DFT results

We ran ωB97M-V//ωB97X-D3(BJ) on gaseous InCl(dmp) (name: chloro(3-dimethylaminopropyl)indium) (remark: not checked against measurements) and found that its adiabatic ionization energy is 5.84 eV.
When gaseous GaCl2(NEtMe) (name: dichloro(ethylmethylamido)gallium) is calculated with B2GP-PLYP-D3(BJ)//ωB97X-D3(BJ) (remark: not checked against measurements), the adiabatic ionization energy is 8.28 eV, the adiabatic electron affinity is 1.12 eV and the anion vertical detachment energy is 2.23 eV.
We ran r2SCAN-D4//ωB97X-D3(BJ) on gaseous CHF=CF (name: 1,2-difluorovinyl radical) (remark: a ground state's spin is unsure) and found that its adiabatic ionization energy is 9.88 eV.
When gaseous CH3CNC(CH3)3 is calculated with ωB97M-V//ωB97X-D3(BJ) (remark: not checked against measurements), the adiabatic ionization energy is 5.26 eV.
When gaseous InCl2(NHtBu) (name: (tert-butylamido)dichloroindium) is calculated with r2SCAN-D4//ωB97X-D3(BJ) (remark: not checked against measurements; the ion is at best metastable), the adiabatic ionization energy is 8.11 eV.
When gaseous TaCl4(NHMe2) (name: tetrachloro(dimethylamine)tantalum) is calculated with ωB97M-V//ωB97X-D3(BJ) (remark: not checked against measurements), the adiabatic ionization energy is 6.72 eV.
When gaseous SiHI2 (name: diiodosilyl radical) is calculated with B2GP-PLYP-D3(BJ)//ωB97X-D3(BJ), the adiabatic ionization energy is 7.32 eV.
We ran CCSD(T)//ωB97X-D3(BJ) on gaseous MoO (name: molybdenum monoxide) (remark: a ground state's spin is unsure) and found that its adiabatic ionization energy is 7.41 eV.
We ran B2GP-PLYP-D3(BJ)//ωB97X-D3(BJ) on gaseous SbH2(OiPr) (name: dihydrido(isopropoxo)antimony) (remark: not checked against measurements; the ion is at best metastable) and found that its adiabatic ionization energy is 8.69 eV.
We ran ωB97M-V//ωB97X-D3(BJ) on gaseous CHF2CFOCH2CF3 (remark: not checked against measurements) and found that its adiabatic ionization energy is 7.49 eV.
When gaseous AlH(NH2)2 (name: diamidohydridoaluminium) is calculated with ωB97M-V//ωB97X-D3(BJ) (remark: not checked against measurements), the adiabatic ionization energy is 9.19 eV.
We ran r2SCAN-D4//ωB97X-D3(BJ) on gaseous c-C4F8 (name: octafluorocyclobutane) and found that its adiabatic ionization energy is 10.78 eV.
When gaseous c-C5H10 (name: cyclopentane) is calculated with r2SCAN-D4//ωB97X-D3(BJ), the adiabatic ionization energy is 9.82 eV.
When gaseous Co(SiCl3)(CO) (name: carbonyl(trichlorosilyl)cobalt) is calculated with ωB97M-V//ωB97X-D3(BJ) (remark: not checked against measurements), the adiabatic ionization energy (the cation is rearranged) is 7.56 eV, the adiabatic electron affinity is 2.03 eV and the anion vertical detachment energy is 2.39 eV.
We ran ωB97M-V//ωB97X-D3(BJ) on gaseous ZrCl2(NC4H8) (name: dichloro(pyrrolidino)zirconium) (remark: not checked against measurements) and found that its adiabatic ionization energy is 6.69 eV.
We ran ωB97M-V//ωB97X-D3(BJ) on gaseous CF3CFCFO (remark: not checked against measurements) and found that its adiabatic ionization energy is 10.24 eV.